Simulation summary

compound; symmetry; case; method; remark; result
barium magnesium silicide (BaMgSi); No. 62; -; HISS+SOC; -; computed band gap 0.5 eV
Zn₂SSe; No. 8; neutral selenium vacancy (site 2 of 4), 32-atom host supercell; DFT-r2SCAN; -; "computed widest DOS gap near the Fermi level E_F 2.117 eV; computed energy of the lowest unoccupied state relative to the highest occupied state 2.117 eV"
cryolite (Na₃AlF₆); -; substitutional germanium on the aluminum site, substitution level 1/4; r2SCAN+rVV10; -; "total magnetic moment per cell 1 Bohr magnetons; maximum local spin moment 0.303 Bohr magnetons"
BaTiBi₃ intermetallic; No. 194; (101̄0) surface plane, film thickness 6.5 Å; DFT-HSE06; doubtful: it includes the strain energy of another functional's geometry; surface energy per unit area 0.3 J/m2
potassium thallium selenide (KTlSe₃); No. 36; (1 1 0) surface plane, film thickness 18.0 Å; WC; -; conduction band minimum below the vacuum level 3.9 eV
RuPd₂Pt₆ intermetallic; No. 71; -; vdW-DF2; doubtful; "DOS near E_F (about ±0.4 eV) 1.518 states/eV per atom; maximum local spin moment 1.861 Bohr magnetons; enthalpy of mixing ΔH_mix from the I4/mmm end members RuPt₈ and RuPd₈ -22.72 meV/atom"
V₂NiCu intermetallic; No. 123; (1 1 0) surface plane, film thickness 3.5 Å; DFT-HSE06; -; computed band gap 0.0 eV
barium titanium oxide (BaTiO₃); No. 11; (0 0 1) surface plane, film thickness 12.6 Å; DFT-PBEsol; -; valence band maximum below the vacuum level 5.3 eV
hafnium zirconium nitride (Hf₂Zr₃N₄); No. 164; (101̄1) surface plane, film thickness 10.9 Å; DFT-r2SCAN; -; "mean nearest-neighbour distance 2.191 angstrom; film thickness measured between the outermost atomic centers 10.24 angstrom; shortest interatomic distance d_min 2.026 angstrom"
Pt₇Cu₅ intermetallic; No. 99; -; OFR2; -; DOS near E_F (about ±0.4 eV) 1.008 states/eV per atom
ScZrRu2; Fm-3m; (110) surface, 9.0 Å film; DFT-PBEsol; -; E_vac − E_F 4.2 eV
SrMgPdGe2; I-4m2; -; MS-B86bl; -; DOS near E_F (about ±0.4 eV) 0.365 states/eV per atom
vanadium silicide (V₃Si); No. 5; substitutional gallium on the silicon site, substitution level 1/8; DFT-HSE06; doubtful: the cells may differ in a second way, such as a distortion that only some of them made, so their differences needn't come from the stated change; DOS near E_F (about ±0.4 eV) 0.503 states/eV per atom
L10 NiPt; -; substitutional silver on the nickel site, doped with 25% silver; DFT-r2SCAN; -; "DOS near E_F (about ±0.4 eV) 0.987 states/eV per atom; spin polarisation of the electronic states near the Fermi level -55.07 %; total magnetic moment per cell 3.887 Bohr magnetons; maximum local spin moment 0.999 Bohr magnetons"
NaCl-type GdBi; -; (0 0 1) surface plane, film thickness 15.7 Å; DFT-PBEsol; -; maximum local spin moment 6.787 Bohr magnetons
Ti2AlC MAX phase; P63/mmc; -; DFT-HSE06; -; DOS near E_F (about ±0.4 eV) 0.256 states/eV per atom
H₂Cd₂O₃; No. 164; two-dimensional (2D) nanosheet, layer number N = 1; rVV10; -; conduction band minimum below the vacuum level 3.2 eV
Li₄Ba₂Cd₄Si₃Ge; No. 8; -; DFT-PBEsol; -; cell volume per atom 22 A^3/atom
LuVO₃ perovskite; -; (1 0 0) surface plane, film thickness 11.1 Å; DFT-r2SCAN; -; surface energy per unit area 1.6 J/m2
Mg₂TiGa intermetallic; No. 123; -; DFT-HSE06; -; DOS near E_F (about ±0.4 eV) 0.431 states/eV per atom
TiSn₄S₅Se₅; No. 8; two-dimensional (2D) nanosheet, 2 layers thick; HSE03; -; computed lowest direct band-gap energy E_dir 1.156 eV
Sn3Sb2As; I4/mmm; (001) surface, 17.9 Å film; DFT-HSE06; doubtful: it includes the strain energy of another functional's geometry; surface energy per unit area 0.3 J/m2
delafossite CuGaO₂; No. 166; (101̄0) surface plane, film thickness 6.9 Å; SevenNet-0 (machine-learned potential); -; surface energy per unit area 1.4 J/m2
zirconium niobium molybdenum nitride (Zr₃Nb₂MoN₆); No. 187; -; HSEsol; -; "DOS near E_F (about ±0.4 eV) 0.320 states/eV per atom; polycrystalline shear modulus in the Voigt-Reuss-Hill approximation 180.7 GPa; VRH Young's modulus 456.8 GPa; single-crystal elastic constant C11 576.3 GPa; single-crystal elastic constant C12 210.5 GPa; single-crystal elastic constant C13 175.3 GPa"